DFT results

At the LDA level, a neutral Al-on-In antisite (site 3 of 3) in In5AlP6 (Pmm2) (24-atom cell, from the pure elements) (remark: doubtful: it includes the strain energy of another functional's geometry) shows a defect formation energy of -0.5 eV.

According to PBEsol, Fe2SnPb3 (Fmm2) has a density of states within about 0.4 eV of the Fermi level of 0.760 states/eV per atom, a spin polarisation near the Fermi level of -36.18 % and a largest spin moment on one atom of 2.314 μB.

According to HSE06, substitutional carbon on the boron site (CB) in La2Pd6B (R-3m) (1 in 4) has a substitution energy of 2.4 eV.

At the PBEsol+DMFT level, the (001) surface of Fe2Pt2Ni5 (C2/m) (6.2 Å film) shows a largest lasting moment of a d shell in the paramagnet of 2.771 μB and a largest instantaneous moment of a d shell of 2.923 μB.